Computed values

Within r²SCAN+rVV10, Zr2NaAsTe2 in #166 is found to have a formation energy per atom of -1.2 eV/atom.

Within r2SCAN meta-GGA, Ca4I3Cl5 in #146 is found to have a formation energy per atom of -2.4 eV/atom.

TcNb2Ti3 in #65 was studied in r2SCAN meta-GGA, where its formation energy per atom equals -0.1 eV/atom.

LaAcI2 in P-3m1 was studied in r2SCAN meta-GGA, where its formation energy per atom equals -1.2 eV/atom.

YBa3Sb2O9 in #164 was studied in r2SCAN meta-GGA, where its formation energy per atom equals -2.7 eV/atom.

Sr5Hg2Si in I4/mcm was studied in r2SCAN meta-GGA, where its formation energy per atom equals -0.4 eV/atom.

Li11Ge2Si2 in #12 was studied in r2SCAN meta-GGA, where its formation energy per atom equals -0.3 eV/atom.

Ni2CeBaSi2 in #164 was studied in DFT (PBE), where its formation energy per atom equals -0.5 eV/atom.